First-principles data

HfAl (Cmcm), N at a vacancy of Al near Al on Hf's site by LAK + defect scattering theory (remark: not checked against measurements; another form has nearly the same energy) -> Δρ<sub>0</sub>,avg/c in the dilute limit 53.4 μΩ cm per at.%